Within scalar-relativistic r2SCAN, a two-atom system of uncharged La and Re in free space (putative electronic ground state) is found to have a highest occupied orbital energy (0.9 Å apart) of -2.53 eV, a highest occupied orbital energy (1 Å apart) of -2.70 eV, a highest occupied orbital energy (1.1 Å apart) of -3.58 eV, a highest occupied orbital energy (1.2 Å apart) of -5.05 eV, a highest occupied orbital energy (1.3 Å apart) of -5.03 eV and a highest occupied orbital energy (1.4 Å apart) of -4.39 eV.